Computed values

[HSE06] sodalite-type Al6Cd4O12Te: calculated bandgap = 3.87 eV
[r2SCAN] OsAc2Te (Fm-3m): calculated bandgap = 0.00 eV
[HSE06] ZnSiAsP (I2_12_12_1): calculated bandgap = 1.79 eV
[vdW-DF3-opt2] Zr2PdS4 (Pm): calculated bandgap = 0.25 eV